Formula & Case & Method & Remark & Energy of the crystal that it was cut from relative to the bulk monoclinic (P21/c) phase [meV per cation] \\
\hline
a free-standing (111) film of 3 cation layers cut from cubic (Fm-3m) HfO2 & bare, held to its symmetry & PBEsol on r²SCAN+rVV10 geometries & not checked against measurements & 203.4 \\
vacuum-separated ZrO2 (001) slab containing 8 cation planes and constructed from the nonpolar orthorhombic structure (space group Pbcn) & indexed on a 5.0 × 5.6 × 5.2 Å cell, bare & PBEsol on r²SCAN+rVV10 geometries & not checked against measurements & 159.5 \\
vacuum-separated Hf0.5Zr0.5O2 (011) slab containing 3 cation planes and constructed from the non-centrosymmetric orthorhombic structure (space group Pca2_1) & polar axis c, Hf and Zr in alternate planes, bare, faces named by its polarization as cut & HSE06 on r²SCAN+rVV10 geometries & not checked against measurements & 66.5 \\